Computed values

With harmonic transition-state theory on RPBE//rev-vdW-DF2, we obtain for the loss of one H atom from adsorbed CHC(O)O to the Ru(10-15) surface, leaving CC(O)O* and H* a log10 of the forward rate constant in s⁻¹ at 200 °C of 12.9, a log10 of the forward rate constant in s⁻¹ at 300 °C of 13.0, a log10 of the forward rate constant in s⁻¹ at 400 °C of 13.1 and a log10 k_b (s⁻¹ per site, unit coverages) at 300 °C of 4.9.